Calculated properties

At the Boltzmann equation in r2SCAN, with Pt's mass set to 106.4 level, Pd3Pt5Se8 (P-4, No. 81) (temperature: 300, grain: 50, mass of: Pt, mass: 106.4) shows a direction-averaged κL (50 nm grains, 300 K, r²SCAN phonon BTE, one element's mass changed) of 4.28 W m-1 K-1.